Simulation summary

| Crystal | System | Method | Remark | Excess energy of the relaxed damaged cell over the undamaged cell [eV] |
|---|---|---|---|---|
| Sb2Te3 | recoiling Sb atom, tetradymite structure, bonded to 6 Te, 140-atom cell at 0 K, at r2SCAN+rVV10's lattice, kicked along [-0.49 -0.51 1 -0.26], 24° from pointing at a bonded neighbour, on a line that passes 1.3 Å from the Te atom 2.9 Å ahead, one trajectory after a recoil of 13.1 eV | HSE06 on r²SCAN geometries | not checked against measurements | 2.52 |
| HfO₂ | O knock-on, monoclinic baddeleyite structure, axes a < b < c, β = 99°, bonded to 3 Hf, 192-atom cell at 0 K, kicked along [1 -0.98 0.34], 17° from pointing at a bonded neighbour, on a line that passes 0.6 Å from the Hf atom 2.0 Å ahead, one trajectory after a recoil of 42.8 eV | r²SCAN | not checked against measurements | 5.05 |